First-principles data

Within RPBE, the Σ3 (111)[1-10] symmetric tilt grain boundary in bcc Mo (uniaxial strain along the GB normal at 0 K with no lateral strain, 30-site bicrystal supercell, shortest dimension 4.5 Å, 14 Å between GBs, E$_{cut}$ = 450 eV, zero strain at the clean bicrystal length, positive in tension) (remark: not fully relaxed) is found to have a normal stress at 21.75% elongation of 22.1 GPa, a normal stress at 22.5% elongation of 23.5 GPa and a normal stress at 24% elongation of 22.9 GPa.

Within r²SCAN, Bi substituting for Al at the Σ7 (321)[-111] symmetric tilt grain boundary in fcc Al (1 Bi/(0.30 nm² GB), tension ⊥ GB, T = 0 K, fixed lateral cell, 52-site bicrystal, min. width 4.9 Å, GB–GB distance 14 Å, ε vs. clean bicrystal length, tension > 0) (remark: a rearranged structure's, as it has already given way in part) is found to have a normal stress at 12% elongation of 4.6 GPa, a normal stress at 15% elongation of 5.9 GPa, a normal stress at 15.75% elongation of 5.7 GPa, a normal stress at 16.5% elongation of 5.0 GPa and a normal stress at 18% elongation of 4.4 GPa.

Within GGA-PBEsol, the bcc W Σ9(114)[1-10] symmetric tilt grain boundary containing interstitial B (1 B/(0.21 nm² GB), tension ⊥ GB, T = 0 K, fixed lateral cell, 34-site bicrystal, min. width 4.5 Å, GB–GB distance 13 Å, ε vs. clean bicrystal length, tension > 0) is found to have a normal stress at 18% elongation of 45.1 GPa and a normal stress at 21% elongation of 47.3 GPa.

Within RPBE, interstitial O at the Σ5 (210)[001] symmetric tilt grain boundary in fcc Cu (one O atom per 0.14 nm² of boundary, pulled along its normal at 0 K with the lateral lattice held, 30-site bicrystal 3.6 Å across at its narrowest with boundaries 12 Å apart, strain counted from the clean bicrystal's length, tension positive) (remark: a rearranged structure's, as it has already given way in part) is found to have a normal stress at 6% elongation of 0.5 GPa, a normal stress at 9% elongation of 4.4 GPa and a normal stress at 12% elongation of 7.3 GPa.

a perfect crystal of fcc Rh (minimal cell that admits no slip, under tension along the (111) plane normal at 0 K, no transverse strain or shear, positive stress means tension) was studied in GGA-PBEsol, where its normal stress at 18% elongation equals 44.0 GPa, its normal stress at 21% elongation equals 44.3 GPa, its normal stress at 21.75% elongation equals 44.2 GPa, its normal stress at 22.5% elongation equals 44.1 GPa, its normal stress at 24% elongation equals 43.7 GPa and its normal stress at 27% elongation equals 42.4 GPa.